| Compound | Space group | Theory | Result |
|---|---|---|---|
| CsNaY2In(O2)F9 | Amm2 | r2SCAN+rVV10 | net spin moment 0.00 μB per atom |
| Li4Al3Ge3Nb5O25 | P1, no. 1 | r²SCAN | atomic volume 11.3 A^3/atom |